Simulation summary

optB88-vdW predicts that GaNaSeTe [P6_3mc] (remark: doubtful: it includes the strain energy of another functional's geometry) has an enthalpy of formation of -0.23 eV atom⁻¹.
vdW-DF2 gives Mo3ReS8 [Imm2] (remark: doubtful: it includes the strain energy of another functional's geometry) an enthalpy of formation of -0.74 eV atom⁻¹.
DFT-r2SCAN predicts that As2Ga3P [I-4m2] has an enthalpy of formation of -0.47 eV atom⁻¹.
DFT-PBEsol predicts that N5Nb2Ta3 [Cm] has an enthalpy of formation of -1.37 eV atom⁻¹.
DFT-PBEsol gives monoclinic HfO2 [P21/c] an enthalpy of formation of -3.57 eV atom⁻¹. In experiments on it, the formation enthalpy is -1113 kJ/mol (monoclinic, 298 K).
rVV10 gives As2B3GaN2 [Pmm2] an enthalpy of formation of 0.15 eV atom⁻¹.
DFT-PBE predicts that Co6VZr [P6_3/mmc] has an enthalpy of formation of -0.13 eV atom⁻¹.
DFT-PBE gives Ti7V [P-6m2] an enthalpy of formation of 0.06 eV atom⁻¹.
DFT-PBE gives InSb [Immm] an enthalpy of formation of 0.01 eV atom⁻¹. As measured, InSb (F-43m) has a formation enthalpy of -30.5 kJ/mol (298.15 K).
PBE+U predicts that SrNi3VO8 [R-3m] has an enthalpy of formation of -1.66 eV atom⁻¹.
PET-OMat-S (machine-learned potential) predicts that CCa2Hg2Se [P-6] has an enthalpy of formation of -0.10 eV atom⁻¹.
SCAN gives O6SnSrTi2 [P4/mmm] an enthalpy of formation of -2.97 eV atom⁻¹.